Calculated properties

NaCl-type magnesium telluride
functional: r2SCAN-L
median optical excitation energy: 4.675 eV

T-yttrium tantalate
functional: DFT-PBEsol
median optical excitation energy: 8.474 eV

orthorhombic ordered Sc₀.₅Ga₀.₅N (Pmc2₁)
functional: DFT-PBEsol
median optical excitation energy: 5.928 eV

Mg2HgAs2 (P3m1)
functional: HSEsol
median optical excitation energy: 3.056 eV

orthorhombic ordered CuAl₀.₅Ga₀.₅S₂ (P222₁), m/n superlattice, m = 2, n = 2
functional: DFT-HSE06
median optical excitation energy: 7.453 eV

monoclinic Bi₂CaO₄ (C2/m)
functional: DFT-HSE06
median optical excitation energy: 7.296 eV

monoclinic ordered Cs₀.₅Rb₀.₅CN (Pm), m/n superlattice, m = 1, n = 1
functional: DFT-HSE06
median optical excitation energy: 12.32 eV

monoclinic Zn₂YLaAs₂O₂ (P2₁/m), m/n superlattice, m = 2, n = 2
functional: DFT-HSE06
median optical excitation energy: 4.896 eV

rhombohedral HgBaO₂ (R-3m)
functional: DFT-r2SCAN
median optical excitation energy: 7.013 eV

tetragonal MgSrPF (P4/nmm)
functional: DFT-r2SCAN
median optical excitation energy: 5.236 eV

ZnCdC2N4 (R-3m), 2 + 2 superlattice
functional: BEEF-vdW
median optical excitation energy: 6.596 eV

tetragonal AuRbC₂ (P4/mmm)
functional: DFT-HSE06
median optical excitation energy: 6.391 eV